First-principles data

Within LDA, Pb2H2Cl4 (space group P21/c) is found to have a CBM effective mass of 1.04 m_e.
rhombohedral TlAg2BiCl6 (space group R-3, no. 148) was studied in r2SCAN, where its CBM effective mass equals 0.69 m_e.
Within r2SCAN, rhombohedral SrMg2As2O8 (space group R-3, no. 148) is found to have a CBM effective mass of 0.43 m_e.
rhombohedral sodium trichloride (NaCl3) (space group R-3m, no. 166) (uniaxially strained by +1% along [1-100], zero transverse strain) was studied in MS1, where its CBM effective mass equals 0.77 m_e.
Within PBEsol, orthorhombic magnesium orthovanadate (Mg3V2O8) (space group Cmce, no. 64) (remark: doubtful) is found to have a CBM effective mass of 4.61 m_e.
C9H6AuClN3PS3 (space group P-1) (at 2 GPa) was studied in HISS (remark: doubtful), where its CBM effective mass equals 5.47 m_e.
monoclinic SrAuS2 (space group C2/m, no. 12) was studied in r2SCAN, where its CBM effective mass equals 0.25 m_e.
Within r2SCAN, monoclinic TiSi2O6 (space group C2, no. 5) ([010] axis strained uniaxially by +3.6%) (remark: doubtful) is found to have a CBM effective mass of 4.88 m_e.
PbMgS2 (space group P3m1) (at 2 GPa) was studied in PBEsol, where its CBM effective mass equals 0.47 m_e.
Within PBEsol, monoclinic In3AsS3 (space group Cm, no. 8) (remark: doubtful: the gap is so narrow that the bands may be inverted) is found to have a CBM effective mass of 0.10 m_e.
Within HSE06+D3, CSe2 (space group Pbcn) (remark: doubtful) is found to have a CBM effective mass of 1.25 m_e.
Within r2SCAN, monoclinic In2ZrSnF10 (space group C2/m, no. 12) (remark: doubtful) is found to have a CBM effective mass of 1.00 m_e.